{"compound": "monoclinic Cd6ZnSb2Te4", "space_group": "C2/c", "method": "r²SCAN+rVV10", "shear elastic modulus [GPa]": 16, "Young's modulus E [GPa]": 42}
{"compound": "CsNaCa6Ge2As2", "space_group": "P2/m", "method": "r2SCAN meta-GGA", "ρ [g/cc]": 2.86, "decomposition energy ΔE_d (compound minus competing phases) [meV per atom]": 41, "atomization energy per atom [eV/atom]": 3.16}
{"compound": "orthorhombic ordered In0.25Al0.75N", "space_group": "Pmn2_1", "method": "r2SCAN meta-GGA", "compression modulus [GPa]": 192}
{"compound": "2H delafossite AuAlO2", "method": "r²SCAN+rVV10", "shear elastic modulus [GPa]": 78, "Young's modulus E [GPa]": 206}
{"compound": "orthorhombic Sr2BN2F", "space_group": "Pnma", "method": "r2SCAN meta-GGA", "magnetization M [μ_B/atom]": 0.00}
{"compound": "orthorhombic Sn2GeO6", "space_group": "Pbcn", "method": "r2SCAN meta-GGA", "ρ [g/cc]": 6.87, "decomposition energy ΔE_d (compound minus competing phases) [meV per atom]": 33, "atomization energy per atom [eV/atom]": 4.87}
{"compound": "rhombohedral Sr6Ta5O18", "space_group": "R-3", "method": "r2SCAN meta-GGA", "magnetization M [μ_B/atom]": 0.03}
{"compound": "monoclinic GdTiNbO6", "space_group": "P2_1/c", "method": "HSE06 hybrid DFT", "atomic volume [A^3/atom]": 11.9}
{"compound": "trigonal La2Bi4Al3Ir3O18", "space_group": "P-3", "method": "HSE06 hybrid DFT", "calculated band gap [eV]": 2.88}
{"compound": "orthorhombic ThNi3", "space_group": "Cmcm", "method": "r²SCAN+rVV10", "shear elastic modulus [GPa]": 39, "Young's modulus E [GPa]": 105}
{"compound": "Heusler Pd2HfSn", "space_group": "Fm-3m", "system": "(211) surface", "method": "DFT (PBEsol)", "E_vac − E_F [eV]": 4.22}
{"compound": "tetragonal Ba2ZnGaAsO3", "space_group": "P4/nmm", "method": "HSE06+D3", "enthalpy of formation [eV/atom]": -2.04}